{"formula": "a-HfO2 with a surface OH coverage of 6.7 per nm²", "case": "reaction WCl5 → WCl4* + Cl*, 1.19 nm² cell, gas at 10 Pa", "xc": "transition-state theory on HSE06-D3(BJ)//r2SCAN+rVV10", "remark": "r2SCAN+rVV10 missed its lab check on sticking probabilities; a higher saddle may lie on the way; one patch of a glass that a learned potential made; other bonds change too", "log10 of the backward rate constant (s⁻¹) at 250 °C": 2.8}
{"formula": "alpha-quartz silica", "case": "nearest-neighbor B_{Si}–Na_{i} pair, charge 0, C1 symmetry", "xc": "HSE06 at r2SCAN's lattice", "mean separation of the defect's boron atom from 2 neighbouring oxygen atoms [Å]": 1.434}
{"formula": "aqueous cleavage of the Si-O bond of SiF3-OSi(CH3)3 (a cluster model of a silylated oxide or low-k film) by acid hydrolysis with H3O⁺", "case": "3 further explicit waters, etchant at 1 mol/L, associative path", "xc": "PBE0-D3(BJ)/SMD//B3LYP-D4", "remark": "this method missed its lab check; the change with temperature is unreliable", "log10 of the reaction rate per bond in 1/s from the Eyring equation at 80 °C with 1 M etchant": -0.1, "log10 of the reaction rate per bond in 1/s from the Eyring equation at 160 °C with 1 M etchant": 0.1}
{"formula": "dissociative ionization of gas-phase RuH2(PF3)3 by electron impact to give RuH(PF3)3⁺ + H + 2e⁻", "xc": "ωB97M-V//ωB97X-D3(BJ)", "remark": "not checked against measurements", "minimum energy thermochemically required for the reaction at 0 K [eV]": 10.33}
{"formula": "a-InGaZnO4 with a surface OH coverage of 6.9 per nm²", "case": "reaction [C4H9S]* + Ru(tmm)(CO)3 → [C4H9S]Ru(tmm)(CO)2* + CO (Ru(tmm)(CO)3 = tricarbonyl(trimethylenemethane)ruthenium) at a full inhibitor layer of butanethiol (bound by BuSH + OH* → C4H9S* + H2O; 5.2 per nm²), 1.16 nm² cell", "xc": "r2SCAN+rVV10", "remark": "not checked against measurements; one patch of a glass that a learned potential made; the slab has a lower form", "reaction energy with the products still adsorbed, referenced to the separated reactants [eV]": 2.35, "ΔE_rxn (separated reactants → separated products) [eV]": 2.07}
{"formula": "amorphous ZrO2 with one added Ru atom", "case": "charge +3, Fermi level at mid-gap, mean over cells' lowest sites", "xc": "HSE06 on r2SCAN geometries", "remark": "not checked against measurements; a learned potential made the glass", "incorporation energy relative to an isolated Ru atom [eV]": -4.49}
{"formula": "Sn at the coincidence interface of Cu(111) with O-terminated α-quartz SiO2(0001)", "case": "one solute atom per 0.66 nm², matched at 4:1 surface cells, rotated by 0°, SiO2 strained by 2.8% and 2.8%", "xc": "RPBE", "remark": "not checked against measurements; an idealized interface, with no sites tried inside the SiO2", "solute segregation energy to the lowest-energy site from a substitutional site in bulk Cu (negative if bound) [eV]": -0.48}
{"formula": "magnesium oxide (MgO)", "sg": "Fm-3m, cubic", "case": "Nb_{Mg} defect, neutral, 3 unpaired electrons", "xc": "PBEsol (partly with r2SCAN force constants) + T-matrix and Boltzmann transport", "remark": "the same calculation in r2SCAN missed its lab check; leaves out scattering by the defect's spin or reorientation", "lattice heat conductivity for 1 × 10¹⁷ defects per cubic centimetre at 300 K [W/(m·K)]": 54.2, "κ_ph (T = 300 K, n_def = 1 × 10¹⁸ cm⁻³) [W/(m·K)]": 53.9, "lattice thermal conductivity at 300 K for a defect concentration of 1 × 10¹⁹ cm⁻³ [W/(m·K)]": 51.6, "κ_latt(300 K) at a defect concentration of 1×10²⁰ cm⁻³ [W/(m·K)]": 40.1, "phonon heat conductivity for 1 × 10²¹ defects per cubic centimeter at 300 K [W/(m·K)]": 19.2}
{"formula": "S at the Σ17 (530)[001] symmetric tilt grain boundary in bcc Mo", "case": "interstitial, 3.46 solute atoms per nm²", "xc": "LAK + Landauer transport", "remark": "the same calculation in r2SCAN missed its lab check on pure metals' clean boundaries; the solute changed the boundary's structure; may not be converged", "solute-induced increase in specific grain boundary resistance [fΩ m²]": 0.146, "RA product [fΩ m²]": 1.08, "⟨R⟩, average electron reflection probability [%]": 55.6, "Landauer conductance per unit area [×10¹⁵ S/m²]": 0.5135}
{"formula": "gas-phase dissociative electron attachment e⁻ + SiMe3(StBu) → SiMe2(StBu) + CH3⁻", "xc": "ωB97M-V//ωB97X-D3(BJ)", "remark": "not checked against measurements", "minimum energy thermochemically required for the reaction at 0 K [eV]": 3.85}
{"formula": "amorphous 3:1:1 indium-gallium-zinc oxide", "case": "In atom (neighbours O at 2.12, 2.30, 2.30, 2.35 and 2.35 Å; H at 1.74 Å; nearest metal In at 3.01 Å; 1.74 Å from the defect) at interstitial H (charge -1; as H on metal; nearest metals In at 1.7 Å, In at 2.1 Å, In at 3.1 Å, In at 3.5 Å and Ga at 4.0 Å)", "xc": "HSE06 on r2SCAN geometries", "remark": "such values missed their lab check, which had only other elements; a learned potential made the glass; usually not the lowest form at this charge; includes a lasting rearrangement of the glass", "¹¹⁵In C_Q [MHz]": -452, "quadrupolar asymmetry parameter η_Q": 0.29}
{"formula": "hydroxyl-covered (0001) face of alpha-Al2O3 bearing 15.3 bridged OH groups per square nanometre", "case": "O atom (in H2HfO2; bonded to H and Hf; one of 2 alike) of the adsorbed product of the step O-H* + O-Hf(OH)3* → (O)2Hf(OH)2* + H2O (earlier: HfCl4 binds at O-H and loses Cl as HCl, then H2O replaces the grafted group's Cl with OH, releasing HCl (three times)), coverage 0.73 per nm²", "xc": "r2SCAN ΔSCF on r2SCAN+rVV10 geometries", "remark": "its lab check passed, but had no case like this; the product may have lower forms", "E_B(O 1s) (adsorbate-free surface E_vac = 0, calibrated to one experimental line) [eV]": 535.42, "ΔE_B(O 1s) relative to the substrate line [eV]": 1.18, "initial-state O 1s chemical shift referenced to the substrate signal [eV]": 0.45, "core-hole screening contribution to the O 1s BE shift relative to the substrate signal [eV]": 0.73}
{"formula": "MoO(NH3)Cl2* decomposition to MoO(NH2)Cl2* + H* over Mo/N-terminated β-Mo2N(001)", "xc": "rev-vdW-DF2", "remark": "this method puts whole depositions too far uphill", "reaction energy with each species adsorbed separately [eV]": -1.11}
{"formula": "a-TiO2 with a surface OH coverage of 4.1 per nm²", "case": "reaction OH* + aniline → NHPh* + H2O, 1.46 nm² cell, gas at 10 Pa", "xc": "transition-state theory on r2SCAN+rVV10", "remark": "not checked against measurements; one patch of a glass that a learned potential made", "k_B T² d ln k_des/dT for the gaseous product at 250 °C [eV]": 0.73, "log10 of the pre-exponential of the product desorption step in s⁻¹ at 250 °C": 15.6, "lg(k_des/s⁻¹) for gaseous product desorption, T = 250 °C": 8.5}
{"formula": "amorphous 1:3:2 indium-gallium-zinc oxide", "case": "O atom (of a hydroxyl; neighbours Ga at 1.89 Å (which has 4 O), Zn at 2.10 Å (4 O); H at 0.970 Å; 0.97 Å from the defect) at interstitial H (charge +1; as a hydroxyl; nearest metals Ga at 2.3 Å, Zn at 2.4 Å, Ga at 3.3 Å, Zn at 3.3 Å and Zn at 3.4 Å)", "xc": "LAK on r2SCAN geometries", "remark": "such values missed their lab check; a learned potential made the glass; the sign means little, as η is near 1", "C_Q(¹⁷O) [MHz]": -6.96, "quadrupolar asymmetry parameter η_Q": 0.94}
{"formula": "ZrSiO4", "sg": "I41/amd", "case": "Ti on Zr's site", "xc": "r²SCAN", "remark": "the spin is unsure", "number of unpaired electrons in the 0 charge state": 0.0, "number of unpaired electrons in the -1 charge state": 1, "number of unpaired electrons in the -2 charge state": 2, "μ_Ti in the PAW sphere at defect charge state q = -1 [μB]": 0.92, "μ_Ti in the PAW sphere at defect charge state q = -2 [μB]": 1.55}